Calculated properties

Mn3Zn2O8 (space group P6_3mc, No. 186) | r²SCAN+U | B/G ratio 2.44 | longitudinal sound velocity 7.02 km/s | transverse acoustic velocity 3.62 km/s | average sound velocity 4.05 km/s | θD 556 K | minimum lattice thermal conductivity κ_min 1.7 W/mK
Ta2Au (space group P42/mnm) | r²SCAN (remark: metallic, and in good metals electrons carry most of the heat) | B/G ratio 2.31 | longitudinal sound velocity 4.42 km/s | transverse acoustic velocity 2.32 km/s | average sound velocity 2.59 km/s | θD 297 K | minimum lattice thermal conductivity κ_min 0.75 W/mK
α-AgSO4 (space group C2/c, No. 15) | r²SCAN | B/G ratio 1.69 | longitudinal sound velocity 3.83 km/s | transverse acoustic velocity 2.20 km/s | average sound velocity 2.45 km/s | θD 309 K | minimum lattice thermal conductivity κ_min 0.82 W/mK
Nb8O56P15 (space group P1, No. 1) | r²SCAN | B/G ratio 1.23 | longitudinal sound velocity 5.50 km/s | transverse acoustic velocity 3.43 km/s | average sound velocity 3.78 km/s | θD 472 K | minimum lattice thermal conductivity κ_min 1.2 W/mK
TiInSr2S5 (space group Cmc2_1, No. 36) | r²SCAN | B/G ratio 1.74 | longitudinal sound velocity 4.69 km/s | transverse acoustic velocity 2.68 km/s | average sound velocity 2.97 km/s | θD 310 K | minimum lattice thermal conductivity κ_min 0.69 W/mK
ordered Sr0.75Ca0.25Mg (space group P4/mmm, No. 123) | r²SCAN (remark: metallic, and in good metals electrons carry most of the heat) | B/G ratio 1.63 | longitudinal sound velocity 4.13 km/s | transverse acoustic velocity 2.40 km/s | average sound velocity 2.66 km/s | θD 241 K | minimum lattice thermal conductivity κ_min 0.46 W/mK
BaSrPt2Ga4 (space group Amm2) | r²SCAN (remark: metallic, and in good metals electrons carry most of the heat) | B/G ratio 2.43 | longitudinal sound velocity 3.48 km/s | transverse acoustic velocity 1.80 km/s | average sound velocity 2.01 km/s | θD 211 K | minimum lattice thermal conductivity κ_min 0.49 W/mK
CoNiP2S6 (space group C2, No. 5) | r²SCAN+rVV10 | B/G ratio 1.63 | longitudinal sound velocity 4.66 km/s | transverse acoustic velocity 2.71 km/s | average sound velocity 3.00 km/s | θD 337 K | minimum lattice thermal conductivity κ_min 0.79 W/mK
NiTa2Se4S2 (space group C2/m, No. 12) | r²SCAN+rVV10 (remark: metallic, and in good metals electrons carry most of the heat) | B/G ratio 1.94 | longitudinal sound velocity 3.25 km/s | transverse acoustic velocity 1.80 km/s | average sound velocity 2.00 km/s | θD 217 K | minimum lattice thermal conductivity κ_min 0.51 W/mK
AuMg3Sc4 (space group P4/mmm, No. 123) | r²SCAN (remark: metallic, and in good metals electrons carry most of the heat) | B/G ratio 1.82 | longitudinal sound velocity 5.02 km/s | transverse acoustic velocity 2.83 km/s | average sound velocity 3.15 km/s | θD 334 K | minimum lattice thermal conductivity κ_min 0.76 W/mK
Ga5Bi3O12 (space group Ia-3d, No. 230) | r²SCAN | B/G ratio 2.27 | longitudinal sound velocity 5.73 km/s | transverse acoustic velocity 3.02 km/s | average sound velocity 3.37 km/s | θD 435 K | minimum lattice thermal conductivity κ_min 1.2 W/mK
Ta4Nb2Mo (space group P-1) | r²SCAN (remark: metallic, and in good metals electrons carry most of the heat) | B/G ratio 3.79 | longitudinal sound velocity 4.49 km/s | transverse acoustic velocity 1.99 km/s | average sound velocity 2.24 km/s | θD 256 K | minimum lattice thermal conductivity κ_min 0.70 W/mK